Computed values

compound & space group & method & remark & mixing enthalpy with respect to Cm InGaO$_{3}$ and Cm InAlO$_{3}$ [meV/atom] \\
\hline
monoclinic ordered InAl0.5Ga0.5O3 & Cm & PBE+D3(BJ) & doubtful: it includes the strain energy of another functional's geometry & 6.715 \\